Simulation summary

ZnO (P63mc), wurtzite structure, under a constant hydrostatic pressure of 8 GPa, in tension along [2-1-10], other stresses relaxed, stress and strain counted from the hydrostatic state
functional: r2SCAN
shortest Zn-O distance (among the unstrained crystal's neighbours, at the highest stress): 1.96 Å
longest Zn-O distance (among the unstrained crystal's neighbours, at the highest stress): 1.98 Å